DFT results

At the HSE06 on r²SCAN geometries level, an In atom (neighbours O at 2.05, 2.08, 2.16, 2.19 and 2.29 Å; nearest metal In at 3.14 Å; 4.93 Å from the defect) at an O vacancy (charge +1; the missing O was bonded to 1 In, 1 Ga and 2 Zn; nearest metals Ga at 1.8 Å, Zn at 1.9 Å, In at 2.5 Å, Zn at 2.8 Å and Ga at 3.6 Å) in a-InGaZnO₄ (cooling rate 3 K/ps) (remark: a learned potential made the glass; it may ionize in a larger cell; this form is never the stable one in HSE06) shows a net s spin on the atom (in its PAW sphere) of 0.006 electrons, a net p spin on the atom (in its PAW sphere) of 0.003 electrons and a net d spin on the atom (in its PAW sphere) of 0.000 electrons.